Simulation summary

crystal	space group	system	theory	mean electron mass [electron masses]
PbGeO2	P4/nmm	-	rev-vdW-DF2	0.37
AlB3As4	P-43m	-3% biaxial strain in the (001) plane	RPBE+D3	0.32